Calculated properties

| compound | symmetry | functional | result |
|---|---|---|---|
| SrMgBe2H8 | P-3, no. 147 | r2SCAN shifted to the HSE06 gap | refractive index at 589 nm (across c) 1.82; refractive index at 589 nm (along c) 1.83 |
| Sr3ZnO4 | Cmmm | HSE06 hybrid DFT | computed least direct gap 3.51 eV; computed band gap with spin-orbit coupling 3.49 eV |
| La4P3 | R-3m, no. 166 | r2SCAN+rVV10 | interband ε2 (0.5 eV) 43; interband ε2 (0.75 eV) 23; interband ε2 (1 eV) 13; interband ε2 (1.25 eV) 9.6; interband ε2 (1.5 eV) 5.8; interband ε2 (2 eV) 5.1 |
| C6H18O8P2Zn | C2/c, no. 15 | r2SCAN+rVV10 | mean electron mass 1.30 m_e |
| CsPbHoBr6 | P312, no. 149 | r2SCAN+rVV10 | nearest neighbours (Ho–Br) 2.78 Å; nearest neighbours (Pb–Br) 3.02 Å; nearest neighbours (Cs–Br) 3.55 Å |
| RbY(SeO4)2 | P-3m1, no. 164 | HSE06 hybrid DFT | computed band gap 6.08 eV |
| MgZr3P4 | P2/c, no. 13 | r2SCAN meta-GGA | mean Bader charge (Mg) 1.69 e; mean Bader charge (Zr) 1.82 e; mean Bader charge (P) -1.78 e |
| ScAu6Zn6 | Immm | r2SCAN meta-GGA | mean Bader charge (Sc) 1.73 e; mean Bader charge (Au) -0.72 e; mean Bader charge (Zn) 0.43 e |